DFT results

Crystal  Space group  System  Theory  Remark  Result
Sc$_{5}$GeSe$_{5}$  C2/m, #12  (100) facet, 17.1 Å film  HSE03  -  near-Fermi-level density of states (DOS, window half-width ≈ 0.2 eV) 0.311 states/eV per atom
Li$_{2}$MgIn  Fm$\bar{3}$m, #225  (110) facet, 11.7 Å film  DFT (PBEsol)  doubtful  near-Fermi-level density of states (DOS, window half-width ≈ 0.2 eV) 0.360 states/eV per atom
Hf$_{2}$Zr$_{3}$N$_{4}$  P$\bar{3}$m1, #164  (10$\bar{1}$1) facet, 10.9 Å film  r2SCAN+SOC  -  near-Fermi-level density of states (DOS, window half-width ≈ 0.2 eV) 0.407 states/eV per atom
Co$_{5}$Pt$_{6}$Cu  -  (010)-oriented film, about 11 Å thick ({110} on the underlying tetragonal axes), with Fe for the outermost Co  hybrid DFT (HSE06)  doubtful: the cells may be in different spin or electronic states, so their differences needn't come from the stated change  near-Fermi-level density of states (DOS, window half-width ≈ 0.2 eV) 0.330 states/eV per atom; spin polarisation near the Fermi level -35.32 %; maximum spin magnetic moment on a single atom 3.690 μ_B
Au$_{2}$AgCuIn  R3m, #160  (11$\bar{2}$0) facet, 8.9 Å film  optPBE-vdW  doubtful  near-Fermi-level density of states (DOS, window half-width ≈ 0.2 eV) 0.350 states/eV per atom
Ti$_{2}$Ni$_{3}$Cu$_{3}$  R32, #155  -  DFT (LDA)  -  near-Fermi-level density of states (DOS, window half-width ≈ 0.2 eV) 0.490 states/eV per atom
LaSnSe  I4/mmm  (100) surface, 8.4 Å film  r2SCAN+SOC  -  near-Fermi-level density of states (DOS, window half-width ≈ 0.2 eV) 0.507 states/eV per atom
Sr$_{2}$AgZn  P4/mmm, #123  -  HSE12  -  near-Fermi-level density of states (DOS, window half-width ≈ 0.2 eV) 0.686 states/eV per atom; Fermi velocity averaged over the Fermi surface 5.709 10⁵ m/s